* AsS3 [I213]: r2SCAN+rVV10 ρ 2.83 g cm⁻³, decomposition energy (negative if stable) 58 meV/atom, E_coh 3.12 eV/atom